First-principles data

| Compound | Symmetry | Method | Result |
|---|---|---|---|
| AgSn2Bi3 | Cc | r2SCAN | DOS within ~0.4 eV of EF 0.184 states/eV per atom |
| MnHgS2 | P3m1 | LDA | DOS within ~0.4 eV of EF 0.347 states/eV per atom; spin polarisation in the vicinity of the Fermi level -46.17 %; largest local magnetic moment (spin contribution) 4.129 μB |
| PdBi2 | Pa-3 | SCAN+rVV10 | DOS within ~0.4 eV of EF 0.432 states/eV per atom |
| Nb2W | P-3m1 | AM05 | DOS within ~0.4 eV of EF 0.952 states/eV per atom |